Q: What does PBEsol give for Sc4Y2SiS5 (No. 12) (wavelength: 555, thickness: 200)?
A: The b* color value (+ yellow, − blue) is -2, the chroma in the L*a*b* color space is 4, the solar absorptance of a flat surface is 48 %, the visible light transmittance of a film 200 nm thick is 0.00 %, the hyperbolic bandwidth is 0.00 eV and the reflectance difference between polarizations at 555 nm is 2 points.

Task: estimate the PBEsol result for IrRh2 (No. 194) (wavelength: 633, thickness: 10).
Answer: b* color value (+ yellow, − blue) 4, chroma in the L*a*b* color space 4, solar absorptance of a flat surface 19 %, visible light transmittance of a film 10 nm thick 10 %, hyperbolic bandwidth 0.00 eV and reflectance difference between polarizations at 633 nm 6 points

Q: What does r2SCAN give for Cd22Mg17Sb5N6 (No. 123) (wavelength: 800, thickness: 10)?
A: The b* color value (+ yellow, − blue) is 10, the chroma in the L*a*b* color space is 12, the solar absorptance of a flat surface is 27 %, the visible light transmittance of a film 10 nm thick is 45 %, the hyperbolic bandwidth is 0.03 eV and the reflectance difference between polarizations at 800 nm is 5 points.

Q: What does r2SCAN give for WRe8C (Pmn21) (wavelength: 633, thickness: 10)?
A: The b* color value (+ yellow, − blue) is 0.0, the chroma in the L*a*b* color space is 1, the solar absorptance of a flat surface is 38 %, the visible light transmittance of a film 10 nm thick is 19 %, the hyperbolic bandwidth is 0.00 eV and the reflectance difference between polarizations at 633 nm is 11 points.

Task: estimate the r2SCAN+rVV10 result for HgAuAg (No. 156) (wavelength: 633, thickness: 10).
Answer: b* color value (+ yellow, − blue) 6, chroma in the L*a*b* color space 6, solar absorptance of a flat surface 19 %, visible light transmittance of a film 10 nm thick 33 %, hyperbolic bandwidth 0.00 eV and reflectance difference between polarizations at 633 nm 9 points

Q: What does r2SCAN+D4 give for Hg9Y2Ge4F24 (No. 147)?
A: The b* color value (+ yellow, − blue) is -8, the lowest plasma energy ħω_p over all polarisations is 0.00 eV, the principal plasma energy ratio ħω_p,mid/ħω_p,max is 1, the solar absorptance of a flat surface is 73 %, the Q_LSP (−ε′/ε″) at 633 nm is 0.00 and the R at 633 nm is 22 %.

Task: estimate the PBEsol result for W2ScC3 (No. 194) (wavelength: 633, thickness: 10).
Answer: b* color value (+ yellow, − blue) -6, chroma in the L*a*b* color space 8, solar absorptance of a flat surface 56 %, visible light transmittance of a film 10 nm thick 37 %, hyperbolic bandwidth 0.00 eV and reflectance difference between polarizations at 633 nm 2 points

Task: estimate the r2SCAN result for Sn2HgCu5Te4Se4 (No. 111) (wavelength: 633, thickness: 10).
Answer: b* color value (+ yellow, − blue) 0.0, chroma in the L*a*b* color space 5, solar absorptance of a flat surface 68 %, visible light transmittance of a film 10 nm thick 49 %, hyperbolic bandwidth 0.00 eV and reflectance difference between polarizations at 633 nm 1 points

Q: What does r2SCAN give for Mn4SbTe4 (No. 82) (wavelength: 633, thickness: 10)?
A: The b* color value (+ yellow, − blue) is -21, the chroma in the L*a*b* color space is 21, the solar absorptance of a flat surface is 61 %, the visible light transmittance of a film 10 nm thick is 81 %, the hyperbolic bandwidth is 0.00 eV and the reflectance difference between polarizations at 633 nm is 1 points.